We ran PBEsol+DMFT at 600 K with a fixed double counting on Ni₉Ge [Amm2, no. 38] (double counting: fixed, bands: pbesol, kelvin: 600) and found that its magnetic ions' share of the states at the poorer edge of the gap by DMFT, taken as 0 if there is no gap or a wide band sets it is 0.00 %.

We ran PBEsol+DMFT at 600 K with a fixed double counting on Heusler Ru2MnGa [Fm-3m] (double counting: fixed, kelvin: 600) and found that its magnetic ions' share of the states at the poorer edge of the gap by DMFT, taken as 0 if there is no gap or a wide band sets it is 0.00 %.